First-principles data

ωB97X-D3(BJ) run on gas-phase ligand substitution of SnCl4 with SiH3N(CH3)2, giving Sn(N(CH3)2)Cl3 and releasing SiH3Cl finished: ΔS‡ (298 K, 1 bar, singlet path, vs. separated reactants) = -193.7 J/(mol K), zero-point energy of the singlet transition state relative to the separated reactants = 9.1 kJ/mol
r2SCAN run on V_O+H complex in a-GaZnO with Ga:Zn = 1:2, 21 sampled electron trap sites, EF at the CBM (remark: a learned potential made the glass; not checked against measurements) finished: fraction of sites for which q = +1 is the stable charge state = 100 %
r²SCAN+rVV10 run on bare m-HfO2(-111) with adsorbed HBr, adsorbed as the whole molecule, 0.76 per square nanometre (remark: at best metastable, as a reacted form is lower in r2SCAN+rVV10) finished: adsorbate net charge from Bader analysis = 0.04 e, adsorption-induced change in vacuum level, ΔE_vac = -0.33 eV
ωB97M-V//ωB97X-D3(BJ) run on gas-phase protolysis Rh(C2H4)2Cp + HCOOH → Rh(C2H4)2(HCOO) + CpH (remark: this method missed its lab check on activation energies; part of the path wasn't followed, so the barrier may be higher) finished: enthalpy barrier at 298 K with respect to the free reactants on the singlet potential energy surface = 110.1 kJ/mol